Calculated properties

With r²SCAN, we obtain for Mg5Pt6Ge [Cmmm] a bare intraband plasma frequency ħω_p of 6.10 eV, a smallest eigenvalue of the unscreened plasma frequency tensor of 5.12 eV, a lowest plasmon energy of 17.69 eV, a plasmonic quality factor −ε1/ε2 at 633 nm of 0.39, a solar absorptance of an opaque sample of 35 % and a T_vis of a 10 nm film of 29 %. Calculations on Sc2NbZn6 [P6/mmm] with r²SCAN yield a bare intraband plasma frequency ħω_p of 3.94 eV, a smallest eigenvalue of the unscreened plasma frequency tensor of 3.28 eV, a lowest plasmon energy of 15.11 eV, a plasmonic quality factor −ε1/ε2 at 633 nm of 0.02, a solar absorptance of an opaque sample of 45 % and a T_vis of a 10 nm film of 30 %. Calculations on RuSn [Pm-3m] with r²SCAN yield a bare intraband plasma frequency ħω_p of 3.97 eV, a lowest plasmon energy of 18.40 eV, a solar absorptance of an opaque sample of 45 %, a T_vis of a 10 nm film of 23 % and an average interband dielectric loss factor ε″ over the 800–2500 nm band of 26. Calculations on AgGaAl14 [Amm2] with r²SCAN yield a bare intraband plasma frequency ħω_p of 8.02 eV, a smallest eigenvalue of the unscreened plasma frequency tensor of 7.79 eV, a lowest plasmon energy of 15.54 eV, a plasmonic quality factor −ε1/ε2 at 633 nm of 2.2, a solar absorptance of an opaque sample of 10 % and a T_vis of a 10 nm film of 8 %. Calculations on Ti2Ni9Cu [P4/mmm] with r²SCAN yield a bare intraband plasma frequency ħω_p of 3.09 eV, a smallest eigenvalue of the unscreened plasma frequency tensor of 2.20 eV, a lowest plasmon energy of 12.04 eV, a plasmonic quality factor −ε1/ε2 at 633 nm of 0.25, a solar absorptance of an opaque sample of 35 % and a T_vis of a 10 nm film of 13 %. Calculations on Y4Mg3Cu [P4/mmm] with r²SCAN yield a bare intraband plasma frequency ħω_p of 3.06 eV, a lowest plasmon energy of 11.54 eV, a plasmonic quality factor −ε1/ε2 at 633 nm of 0.21, a solar absorptance of an opaque sample of 43 %, a T_vis of a 10 nm film of 33 % and an energy width ΔE of the hyperbolic window of 0.00 eV. Calculations on BaMg9Rh2 [I4_1/amd] with r²SCAN yield a bare intraband plasma frequency ħω_p of 3.05 eV, a smallest eigenvalue of the unscreened plasma frequency tensor of 2.95 eV, a lowest plasmon energy of 10.39 eV, a plasmonic quality factor −ε1/ε2 at 633 nm of 0.70, a solar absorptance of an opaque sample of 30 % and a T_vis of a 10 nm film of 30 %. With r²SCAN, we obtain for HfZr3Rh4 [P4/mmm] a bare intraband plasma frequency ħω_p of 6.33 eV, a smallest eigenvalue of the unscreened plasma frequency tensor of 5.99 eV, a lowest plasmon energy of 11.61 eV, a plasmonic quality factor −ε1/ε2 at 633 nm of 0.31, a solar absorptance of an opaque sample of 39 % and a T_vis of a 10 nm film of 45 %.